USe2Br2 (P-1) was studied in Meep, on r2SCAN+rVV10 with the gap of HSE06, where its WGP ER (λ = 193 nm) equals 29.9 dB and its wire grid polarizer transmission (193 nm) equals 25 %.